With r²SCAN, we obtain for the barium nickel arsenide BaNiAs2 (Cmcm) a density ρ of 6.64 g/cm3, an E_compound − E_competing phases of 33 meV atom⁻¹, a cohesion energy of 3.91 eV atom⁻¹ and a D(EF) of 0.36 per eV per atom.

Calculations on Sm2MnRhO6 (P-1) with HSE yield a density ρ of 7.90 g/cm3 and an E_compound − E_competing phases of 13 meV atom⁻¹.

With HSE, we obtain for the scandium indium vanadium oxide ScIn7V8O32 (C2/m) (spin-restricted) a density ρ of 4.51 g/cm3.

Calculations on the strontium titanium niobium oxide Sr2Ti3Nb4O18 (P21/c) with r²SCAN yield a density ρ of 4.90 g/cm3, an E_compound − E_competing phases of 37 meV atom⁻¹ and a cohesion energy of 6.66 eV atom⁻¹.

Calculations on Rh2NbGa intermetallic (I4/mmm) with r²SCAN yield a density ρ of 10.40 g/cm3, an E_compound − E_competing phases of -33 meV atom⁻¹, a cohesion energy of 5.73 eV atom⁻¹ and a D(EF) of 0.35 per eV per atom.

Calculations on CsAuCl3 (Pm-3m) with r²SCAN yield a density ρ of 5.32 g/cm3, an E_compound − E_competing phases of 63 meV atom⁻¹, a cohesion energy of 2.81 eV atom⁻¹ and a D(EF) of 0.19 per eV per atom.

Calculations on the hafnium zirconium tin nitride Hf2ZrSnN (Cmcm) with r²SCAN yield a density ρ of 10.85 g/cm3, an E_compound − E_competing phases of 49 meV atom⁻¹, a cohesion energy of 6.34 eV atom⁻¹ and a D(EF) of 0.46 per eV per atom.

Calculations on the vanadium molybdenum oxide V4Mo2O13 (C2/m) with r²SCAN+U yield a density ρ of 4.31 g/cm3 and a D(EF) of 0.23 per eV per atom.

With r²SCAN, we obtain for Cu2Ag3Al (P-62m) a density ρ of 8.85 g/cm3, an E_compound − E_competing phases of 143 meV atom⁻¹, a cohesion energy of 3.30 eV atom⁻¹ and a D(EF) of 0.26 per eV per atom.

Calculations on Sb8Te9 (R-3m) with r²SCAN yield a density ρ of 6.13 g/cm3, an E_compound − E_competing phases of -2 meV atom⁻¹, a cohesion energy of 2.51 eV atom⁻¹ and a D(EF) of 0.01 per eV per atom.

Calculations on the barium lanthanum oxide Ba2LaO3 (Immm) with r²SCAN yield a density ρ of 6.53 g/cm3, an E_compound − E_competing phases of 60 meV atom⁻¹, a cohesion energy of 5.62 eV atom⁻¹ and a D(EF) of 0.27 per eV per atom.

With r²SCAN, we obtain for YZrGa intermetallic (I4/mmm) a density ρ of 5.82 g/cm3, an E_compound − E_competing phases of 17 meV atom⁻¹ and a cohesion energy of 4.74 eV atom⁻¹.

Calculations on Al42C18N18S (P31m) (spin-restricted) with r²SCAN yield a density ρ of 3.07 g/cm3, a cohesion energy of 5.44 eV atom⁻¹ and a D(EF) of 0.133 per eV per atom.

Calculations on ScWN2 (P-1) with r²SCAN+rVV10 yield a density ρ of 10.22 g/cm3, an E_compound − E_competing phases of 42 meV atom⁻¹ and a cohesion energy of 6.90 eV atom⁻¹.

With r²SCAN+rVV10, we obtain for ErBiTe3 (R3m) a density ρ of 7.41 g/cm3 and an E_compound − E_competing phases of 24 meV atom⁻¹.

With r²SCAN, we obtain for the yttrium gold telluride Y5AuTe4 (I4/m) a density ρ of 6.59 g/cm3, an E_compound − E_competing phases of 21 meV atom⁻¹, a cohesion energy of 4.76 eV atom⁻¹ and a D(EF) of 0.28 per eV per atom.

With HSEsol, we obtain for the yttrium silver aluminum telluride YAg8Al7Te16 (I-4) a density ρ of 5.42 g/cm3 and an E_compound − E_competing phases of 36 meV atom⁻¹.

With r²SCAN+rVV10, we obtain for SrIF (P4/nmm) a density ρ of 4.90 g/cm3, an E_compound − E_competing phases of -61 meV atom⁻¹ and a cohesion energy of 4.60 eV atom⁻¹.

With r²SCAN, we obtain for Cu5Ga9Se16 (P-4m2) a density ρ of 5.37 g/cm3, an E_compound − E_competing phases of 7 meV atom⁻¹ and a cohesion energy of 3.46 eV atom⁻¹.

Calculations on the manganese aluminum germanide MnAl2Ge (Cmcm) with r²SCAN yield a density ρ of 5.06 g/cm3, an E_compound − E_competing phases of 103 meV atom⁻¹, a cohesion energy of 3.67 eV atom⁻¹ and a D(EF) of 0.15 per eV per atom.

Calculations on GaPb4 intermetallic (I4/m) with r²SCAN yield a density ρ of 10.30 g/cm3, an E_compound − E_competing phases of 80 meV atom⁻¹, a cohesion energy of 2.74 eV atom⁻¹ and a D(EF) of 0.47 per eV per atom.

With r²SCAN, we obtain for the magnesium mercury palladium sulfide Mg8Hg3PdS12 (P1) a density ρ of 3.83 g/cm3, an E_compound − E_competing phases of 107 meV atom⁻¹ and a cohesion energy of 3.39 eV atom⁻¹.

Calculations on Ge4SiS6 (Cc) with r²SCAN+rVV10 yield a density ρ of 3.27 g/cm3, an E_compound − E_competing phases of 123 meV atom⁻¹ and a cohesion energy of 3.88 eV atom⁻¹.

With r²SCAN, we obtain for Sc4Rh2In5 (P2/m) a density ρ of 6.87 g/cm3, an E_compound − E_competing phases of 24 meV atom⁻¹, a cohesion energy of 4.22 eV atom⁻¹ and a D(EF) of 0.51 per eV per atom.

Calculations on MnCo5Al4 (R-3m) with r²SCAN yield a density ρ of 6.68 g/cm3, an E_compound − E_competing phases of 13 meV atom⁻¹, a cohesion energy of 4.57 eV atom⁻¹ and a D(EF) of 0.46 per eV per atom.

Calculations on CaZn2O3 (Immm) with r²SCAN yield a density ρ of 5.26 g/cm3, an E_compound − E_competing phases of 111 meV atom⁻¹ and a cohesion energy of 4.29 eV atom⁻¹.

Calculations on the cesium tin telluride Cs2SnTe4 (Pnma) with r²SCAN+rVV10 yield a density ρ of 5.09 g/cm3, an E_compound − E_competing phases of -9 meV atom⁻¹ and a cohesion energy of 2.90 eV atom⁻¹. In experiments on Cs2SnTe4 (orthorhombic), the density is 5.04 g/cm³ (single crystal, calculated from lattice parameters, X-ray).

Calculations on TiNi2Cu intermetallic (Pmmn) with r²SCAN yield a density ρ of 8.07 g/cm3, an E_compound − E_competing phases of 23 meV atom⁻¹, a cohesion energy of 4.78 eV atom⁻¹ and a D(EF) of 0.51 per eV per atom.

Calculations on C6H9AsO6 (R3c) with r²SCAN+rVV10 yield a density ρ of 1.91 g/cm3, an E_compound − E_competing phases of 145 meV atom⁻¹ and a cohesion energy of 4.63 eV atom⁻¹.

With r²SCAN+rVV10, we obtain for CuInSiSe4 (I-4) a density ρ of 5.03 g/cm3, an E_compound − E_competing phases of -2 meV atom⁻¹ and a cohesion energy of 3.72 eV atom⁻¹.

Calculations on CoTeO4 (P21/c) with r²SCAN yield a density ρ of 6.24 g/cm3, an E_compound − E_competing phases of 22 meV atom⁻¹ and a cohesion energy of 4.20 eV atom⁻¹.

Calculations on Pt15Sc16SbO56 (R-3m) with r²SCAN yield a density ρ of 8.02 g/cm3, an E_compound − E_competing phases of 23 meV atom⁻¹, a cohesion energy of 5.70 eV atom⁻¹ and a D(EF) of 0.11 per eV per atom.